DFT results

NaCl-type lithium bromide was studied in r2SCAN meta-GGA, where its ΔE (zinc blende − this structure) equals -4 meV per atom.